r2SCAN+rVV10 gives Ba2LaGaTe5 (Cmc21) an atomic volume of 36.7 Å3/atom.

r2SCAN+rVV10 predicts that ScYLa$_{2}$Te$_{4}$ (P2/m) has an atomic volume of 30.3 Å3/atom.